Crystal  Space group  Case  Functional  Work function [eV]
Co₄ThYB₄  P4/mmm  (103) surface plane, ISPIN = 1  r2SCAN  3.7
Zr3Cu4Si2  P-62m  (20-21) surface  r2SCAN  4.0
Pt₃Mo  Pmmn  (021) surface plane  r2SCAN  5.2
AuHf  P4/mmm  (211) surface plane  r2SCAN  4.0
Co₂UGe₂  I4/mmm  (103) surface plane  r2SCAN  4.2
NiNb₃  Pm3̄n  (211) surface plane, ISPIN = 1  r2SCAN  3.9
ScYSb  P4/nmm  (001) surface plane  r2SCAN+rVV10  2.7
Al₂Co₃Si  P4/mmm  (102) surface plane  r2SCAN  4.8
USn3  Pm-3m  (111) surface  r2SCAN  3.9
PtY₃  Pnma  (010) surface plane  r2SCAN  2.9
NiCoMg  Imma  (211) surface plane  r2SCAN  4.1
Al₃Pd₄Sc  R3̄m  (011̄5) surface plane  r2SCAN  4.2
Zr₂Se₃  R3̄  (21̄1̄3) surface plane  r2SCAN  4.3
Ni₂CuO₄  Fd3̄m  (310) surface plane  r2SCAN  5.7
PbPrNa  P6₃/mmc  (112̄0) surface plane  r2SCAN  3.1
Sc₃SbTe₂  Immm  (105) surface plane  r2SCAN+rVV10  3.3